Simulation summary

Crystal & Space group & Functional & Field gradient Vzz (In) [×10²¹ V/m²] & Field gradient's asymmetry (In) & Quadrupole coupling size (In) [MHz] & Highest NQR line (In) [MHz] & Field gradient Vzz (Ga) [×10²¹ V/m²] & Field gradient's asymmetry (Ga) \\
\hline
In2GaI3 & Immm & r²SCAN+rVV10 & -0.93 & 0.87 & 17.4 & 2.71 & 1.52 & 0.24 \\